First-principles data

vacuum-separated Hf0.5Zr0.5O2 (101) slab containing 8 cation planes and constructed from the non-centrosymmetric orthorhombic structure (space group Pca2_1), 1×2 slab, polar along c, layer-by-layer Hf/Zr ordering, each 74 Å² cell carrying 1 added OH⁻ on its positive face and as many H⁺ on its negative face by r²SCAN+rVV10 (remark: not checked against measurements) -> mean bond length of O bound to 2 cations (at the polarization's positive face) 2.01 Å, mean Bader charge of O bound to 2 cations (at the polarization's positive face) -1.26 e, mean bond length of O bound to 3 cations (at the polarization's positive face) 2.13 Å, mean Bader charge of O bound to 3 cations (at the polarization's positive face) -1.32 e, mean bond length of OH bound to 2 cations (at the polarization's positive face) 2.23 Å, mean Bader charge of OH bound to 2 cations (at the polarization's positive face) -0.68 e